Computed values

We ran DFT-LDA on the (10-11) surface of AlB2-type ScB2 [P6/mmm] (4.3 Å film) and found that its D(E) averaged from about 0.2 eV below to about 0.2 eV above E_F is 0.690 states/eV per atom.
When the (11-20) surface of CoRhF6 (cobalt rhodium fluoride) [R-3] (5.0-Å-thick slab) is calculated with GGA-PBEsol, the magnetic moment per atom is 0.5 Bohr magnetons per atom.
We ran r²SCAN on a neutral Mg-on-Zn antisite defect in Sr-Mg-Zn compound Sr5MgZn2 [Fmmm] (32-atom supercell) and found that its D(E) averaged from about 0.4 eV below to about 0.4 eV above E_F is 1.058 states/eV per atom.
When the (10-10) surface of FeCo3Ni8 [P-31m] (7.4 Å film) is calculated with PET-OMat-S (machine-learned potential), the γ_surf is 2.5 J/m2.
When B substituting for O in Ti4Cu2O [Fd-3m] (1 in 4) is calculated with GGA-PBEsol, the substitution energy E_sub is 5.2 eV.
When the (110) surface of LiAlSe2 [I-42d] (4.1 Å film) is calculated with TM, the EA is 2.9 eV.
When the (001) surface of Nb4O5 [P42/nmc] (7.2 Å film) is calculated with r²SCAN+SOC, the D(E) averaged from about 0.2 eV below to about 0.2 eV above E_F is 0.247 states/eV per atom.
We ran PBEsol+DMFT on the Co-Ir-Al compound Co3IrAl4 [Pmmm] and found that its theoretical bandgap is 0.0 eV.
We ran PET-OMat-S (machine-learned potential) on a neutral missing Rh atom (next to 7 Al and 1 Ti) in Ti-Rh-Al compound TiRh6Al5 [Cmmm] (36-atom cell, chemical potentials of the pure elements) and found that its E_form is 2.1 eV.
When the (11-20) surface of HgZn2S2Se [R3m] (9.8-Å-thick slab) is calculated with HSE, the VBM depth below vacuum is 6.0 eV.
When CuAgMnSiS4 [I-4] is calculated with GGA-PBEsol, the magnetic moment per atom is 0.6 Bohr magnetons per atom.
We ran vdW-DF3-opt2 on a neutral missing Pd atom (site 2 of 5) in Sc3Pd12Sb (scandium palladium antimonide) [P4/mmm] (32-atom supercell) and found that its D(E) averaged from about 0.4 eV below to about 0.4 eV above E_F is 0.503 states/eV per atom.